Task: estimate the ωB97M-V//r²SCAN+rVV10 result for the reaction O-H* + Hf(OiPr)4 → O-Hf(OiPr)3* + iPrOH (Hf(OiPr)4 = tetraisopropoxohafnium) on amorphous HfO2 with 6.7 OH per 100 Å² of surface (in-plane cell area 2.39 nm²) (remark: r2SCAN+rVV10 missed its lab check on barriers; one patch of a glass that a learned potential made).
Answer: reaction barrier from the adsorbed state 0.86 eV and TS energy relative to separated reactants -2.74 eV

Q: What does transition-state theory on optB88-vdW//r²SCAN+rVV10 give for the reaction N-H* + MoOCl4 → N-MoCl4(OH)* on NH-covered TiN(111) with one group on every site that the next nitrogen layer would occupy (0.93 nm² periodic slab, gas held at 10 Pa) (remark: r2SCAN+rVV10 missed its lab check on sticking probabilities; crowded by its periodic images; the adsorbed molecule is an ion)?
A: The log10(k/s⁻¹) from the adsorbed state at 250 °C is -0.5.

Task: estimate the optB88-vdW//r²SCAN+rVV10 result for the reaction Ru(PhEt)(Et-chd) → Ru(PhEt)* + Et-chd (Ru(PhEt)(Et-chd) = (1-ethyl-1,4-cyclohexadiene)(ethylbenzene)ruthenium) at a full inhibitor layer of (dimethylamino)trimethylsilane (bound by SiMe3(NMe2) + H* → SiC3H9* + C2H7N; 2.8 per nm²), less one molecule per cell, on amorphous SiO2 with 4.1 OH per 100 Å² of surface (in-plane cell area 1.45 nm²) (remark: not checked against measurements; from a constrained structure, not a true saddle; one patch of a glass that a learned potential made; the constraint may raise the top; the slab has a lower form; the true top may be higher).
Answer: TS energy relative to separated reactants 1.61 eV, reaction barrier from the adsorbed state 2.76 eV and change in transition-state energy on inhibition, inhibited minus uninhibited, most favourable site on each surface 1.63 eV

Q: What does optB88-vdW//r²SCAN+rVV10 give for MoCl5 adsorbed on a full inhibitor layer of acetone (bound by acetone → C3H5O* + ½ H2; 4.7 per nm²) on W(110) (clean surface) (in-plane cell area 1.48 nm²) (remark: not checked against measurements; the adsorbed precursor is ionized, so this holds only at about one per cell)?
A: The molecular E_ads, negative for exothermic adsorption is -1.77 eV.